* AlGa₂N₂P (1 0 0) surface [Imm2], 6.8 Å thick film: PBEsol+D3(BJ) CBM depth below vacuum 3.70 eV
* ScCuOS [P4/nmm], (101) surface, 6.6 Å film: DFT-LDA CBM depth below vacuum 3.50 eV
* Zr₃Sr₂O₈ (1 1 0) surface [C2/m], 11.2 Å thick film: HISS CBM depth below vacuum 1.24 eV
* ordered Mg₀.₅Zn₀.₅Se (1 1 0) surface [I4̄2d], 4.1 Å thick film: HSE06 hybrid DFT CBM depth below vacuum 3.03 eV